{"formula": "Nb2CN(110)", "sg": "Cmc21, #36", "case": "d_slab = 8.2 Å", "xc": "DFT-r2SCAN", "surface energy σ [J/m²]": 2.66}
{"formula": "Co7Ni", "sg": "Fm-3m", "case": "Ir substituting for Co (next to 12 Co), 14.3% Ir", "xc": "DFT-r2SCAN", "a [angstrom]": 7.158, "avg. dopant–NN distance (12 neighbors) [angstrom]": 2.531, "relative change in mean atomic volume [%]": 6.597}
{"formula": "V4CP2N", "sg": "P-3m1", "case": "neutral N-on-P antisite, 32-atom cell", "xc": "DFT-PBEsol", "DOS within ~0.4 eV of E_F [states/eV per atom]": 0.613}
{"formula": "Zr5Sn3P", "sg": "P63/mcm", "case": "Sb substituting for Sn, 1 in 12", "xc": "BEEF-vdW", "DOS within ~0.4 eV of E_F [states/eV per atom]": 0.512}